Crystal, Space group, Case, Theory, Remark, N(E) within ~0.2 eV of E_F [states/eV per atom]
MnTe, No. 194, +2% axial strain in the [11-20] direction, PBEsol, not the ground state; doubtful, 1.014